Compound; Symmetry; Case; Method; Remark; Result
Co4RhNiAl6; Imm2; -; r²SCAN; -; net magnetic moment μ 0.2 μ_B/atom
Ta4V3Rh; P4/mmm; Fe substituting for V (site 3 of 3), 1 in 12; HSE06; -; density of states within about 0.4 eV of the Fermi energy 0.727 states/eV per atom
TiCrIr6; P-6m2; neutral C interstitial, 24-atom cell, from the pure elements; PBEsol; -; E_form 1.9 eV
WMo2AlN4(11-20) surface; P3m1; t_film = 7.4 Å; r²SCAN; -; WF 3.8 eV
Ni3Cu2Al(0001) surface; P-3m1; t_film = 6.2 Å; HSE06; doubtful; WF 5.0 eV
Ba5Ge2Bi; Fmmm; substitutional As on the Ge site (AsGe), 1/8 substitution; r²SCAN+SOC; -; density of states within about 0.4 eV of the Fermi energy 0.393 states/eV per atom
BeZnCd8S4Te6; Pm; -; HLE17; -; hole effective mass (harmonic mean over directions) 0.396 m_0
Ga4Al4TeSe7; P3m1; -; TM; -; "calculated largest gap near E_F 0.791 eV; calculated HOMO-LUMO gap 0.791 eV"
K2TiBr4I2; C2/m; substitutional Zr on the Ti site (ZrTi), 1/4 substitution; r²SCAN; -; "lattice constant a 13.32 Å; length of lattice vector b 7.501 Å; cell parameter along the c axis 7.699 Å; avg. dopant–NN distance (6 neighbors) 2.715 Å; ΔV/V (per-atom volumes) 1.632 %"
WC-type MoN; P-6m2; Br substituting for N, 12.5% Br; optB88-vdW; -; density of states within about 0.4 eV of the Fermi energy 0.430 states/eV per atom
Nb2Ge; I4/mcm; neutral N interstitial (N_i), niobium-rich, 24 atoms/cell; MS-B86bl; doubtful: it includes the strain energy of another functional's geometry; E_form -0.4 eV
Zr4FeNi; I422; Cu substituting for Fe, 1 in 4; r²SCAN; -; "lattice constant a 6.384 Å; cell parameter along the c axis 5.446 Å; avg. dopant–NN distance (10 neighbors) 2.775 Å; ΔV/V (per-atom volumes) -0.369 %"